Calculated properties

When BiSc3O6 (space group Pmc21) is calculated with r²SCAN+rVV10, the magnetic moment is 0.00 μB/atom.